Calculated properties

Within HSE, ZnAc2O4 (space group I4/mmm) is found to have a calculated energy gap of 1.79 eV.
Within r²SCAN, Ba2 H1 Pd1 (space group P4/mmm) is found to have a calculated energy gap of 0.00 eV.
RbSc(HPO3)2 (space group P-3m1) was studied in DD-r2SCANH with spin-orbit coupling, where its calculated energy gap equals 9.03 eV.
Bi2 O2 S1 (space group Pnnm) was studied in HSE, where its calculated energy gap equals 1.55 eV.